rearranged form of amorphous InGaZnO4 with OH, then modified (OH replaced by Cl: 3.4 per nm²), recoil ejection of Zn from the surface, kick along the outward normal to the Zn atom, which has 3 Zn-O and 1 Zn-Cl bonds to the surface and lies 1.79 Å below the highest atom, 1.16 nm² cell at 0 K / r2SCAN molecular dynamics (remark: not checked against measurements; it probably has to squeeze past another atom; a learned potential made the glass; from the kinematics of one elastic head-on hit from behind, so not a sputtering threshold) / He ion energy at which the maximum energy transfer equals the threshold recoil energy: 65.3 eV / Ne ion energy at which the maximum energy transfer equals the threshold recoil energy: 19.7 eV / Ar ion energy at which the maximum energy transfer equals the threshold recoil energy: 15.1 eV / Kr ion energy at which the maximum energy transfer equals the threshold recoil energy: 14.4 eV / Xe ion energy at which the maximum energy transfer equals the threshold recoil energy: 16.0 eV / threshold electron energy for knock-on ejection: 322 keV
bare NiSi(010), in the setting Pnma, whose b is the shortest axis, recoil ejection of Si from the surface, kick 25° from the outward normal at a random open azimuth to the Si atom, which has 4 Si-Ni and 1 Si-Si bonds to the surface and lies 0.01 Å below the highest atom, 1.13 nm² cell at 0 K / r2SCAN molecular dynamics (remark: not checked against measurements; a weaker kick sends it skimming sideways, and might free it in the end; from the kinematics of one elastic head-on hit from behind, so not a sputtering threshold) / He ion energy at which the maximum energy transfer equals the threshold recoil energy: 19.9 eV / Ne ion energy at which the maximum energy transfer equals the threshold recoil energy: 8.93 eV / Ar ion energy at which the maximum energy transfer equals the threshold recoil energy: 8.96 eV / Kr ion energy at which the maximum energy transfer equals the threshold recoil energy: 11.6 eV / Xe ion energy at which the maximum energy transfer equals the threshold recoil energy: 15.0 eV / threshold electron energy for knock-on ejection: 101 keV
(110) surface of tungsten, initially bare, with 1.2 oxygen atoms added per square nanometer, recoil ejection of W from the surface, 0 K, 0.85 nm² cell, W kicked outward along the normal, 10 W-W and 1 W-O bonds to the surface, 1.16 Å below the topmost atom / r2SCAN molecular dynamics (remark: this method missed its lab check on differences between elements' cohesive energies; the free atom's calculated spin isn't the real one's; it probably has to squeeze past another atom; from the kinematics of one elastic head-on hit from behind, so not a sputtering threshold) / He ion energy at which the maximum energy transfer equals the threshold recoil energy: 130 eV / Ne ion energy at which the maximum energy transfer equals the threshold recoil energy: 30.4 eV / Ar ion energy at which the maximum energy transfer equals the threshold recoil energy: 18.5 eV / Kr ion energy at which the maximum energy transfer equals the threshold recoil energy: 12.6 eV / Xe ion energy at which the maximum energy transfer equals the threshold recoil energy: 11.2 eV / threshold electron energy for knock-on ejection: 580 keV
(111) surface of copper, initially bare, with 1.5 hydrogen atoms added per square nanometer, recoil ejection of Cu from the surface, 0 K, 0.66 nm² cell, Cu kicked outward along the normal, 9 Cu-Cu and 1 Cu-H bonds to the surface, 0.96 Å below the topmost atom / r2SCAN molecular dynamics (remark: this method missed its lab check on differences between elements' cohesive energies; it passes close to another atom; from the kinematics of one elastic head-on hit from behind, so not a sputtering threshold) / He ion energy at which the maximum energy transfer equals the threshold recoil energy: 21.2 eV / Ne ion energy at which the maximum energy transfer equals the threshold recoil energy: 6.46 eV / Ar ion energy at which the maximum energy transfer equals the threshold recoil energy: 4.98 eV / Kr ion energy at which the maximum energy transfer equals the threshold recoil energy: 4.82 eV / Xe ion energy at which the maximum energy transfer equals the threshold recoil energy: 5.37 eV / threshold electron energy for knock-on ejection: 122 keV
Si₀.₅Ge₀.₅ (100) (2×1) dimer-reconstructed surface, one H per dimer atom, partly Cl-substituted (1.6 Cl/nm² in place of H), recoil ejection of Cl from the surface, 1.22 nm² slab at 0 K, outermost Cl launched along the outward normal, 1 bond to substrate Si / r2SCAN molecular dynamics (remark: not checked against measurements; from the kinematics of one elastic head-on hit from behind, so not a sputtering threshold) / He ion energy at which the maximum energy transfer equals the threshold recoil energy: 13.4 eV / Ne ion energy at which the maximum energy transfer equals the threshold recoil energy: 5.28 eV / Ar ion energy at which the maximum energy transfer equals the threshold recoil energy: 4.90 eV / Kr ion energy at which the maximum energy transfer equals the threshold recoil energy: 5.85 eV / Xe ion energy at which the maximum energy transfer equals the threshold recoil energy: 7.30 eV / threshold electron energy for knock-on ejection: 73.6 keV
clean Ge(100)-p(2×2) buckled-dimer surface after addition of 3.1 HF per nm², recoil ejection of F from the surface, 1.28 nm² slab at 0 K, outermost F launched along the outward normal, 1 bond to substrate Ge / r2SCAN molecular dynamics (remark: this method missed its lab check on differences between elements' cohesive energies; from the kinematics of one elastic head-on hit from behind, so not a sputtering threshold) / He ion energy at which the maximum energy transfer equals the threshold recoil energy: 8.91 eV / Ne ion energy at which the maximum energy transfer equals the threshold recoil energy: 5.13 eV / Ar ion energy at which the maximum energy transfer equals the threshold recoil energy: 5.86 eV / Kr ion energy at which the maximum energy transfer equals the threshold recoil energy: 8.50 eV / Xe ion energy at which the maximum energy transfer equals the threshold recoil energy: 11.6 eV / threshold electron energy for knock-on ejection: 42.6 keV
unsupported monolayer h-BN, recoil ejection of B from the surface, PKA: outermost B, 3 B-N bonds to the surface, polar angle 50° from the outward normal, random unblocked azimuth, 4.06 nm² cell, 0 K / r2SCAN molecular dynamics (remark: it probably has to squeeze past another atom; from the kinematics of one elastic head-on hit from behind, so not a sputtering threshold) / He ion energy at which the maximum energy transfer equals the threshold recoil energy: 25.3 eV / Ne ion energy at which the maximum energy transfer equals the threshold recoil energy: 21.9 eV / Ar ion energy at which the maximum energy transfer equals the threshold recoil energy: 29.7 eV / Kr ion energy at which the maximum energy transfer equals the threshold recoil energy: 49.2 eV / Xe ion energy at which the maximum energy transfer equals the threshold recoil energy: 70.9 eV / threshold electron energy for knock-on ejection: 90.2 keV
MoS₂ monolayer with 1.4 added H atoms/nm², recoil ejection of H from the surface, 1.40 nm² slab at 0 K, outermost H launched along the outward normal, 1 bond to substrate S / r2SCAN molecular dynamics (remark: not checked against measurements; from the kinematics of one elastic head-on hit from behind, so not a sputtering threshold) / He ion energy at which the maximum energy transfer equals the threshold recoil energy: 1.85 eV / Ne ion energy at which the maximum energy transfer equals the threshold recoil energy: 6.56 eV / Ar ion energy at which the maximum energy transfer equals the threshold recoil energy: 12.4 eV / Kr ion energy at which the maximum energy transfer equals the threshold recoil energy: 25.3 eV / Xe ion energy at which the maximum energy transfer equals the threshold recoil energy: 39.3 eV / threshold electron energy for knock-on ejection: 0.546 keV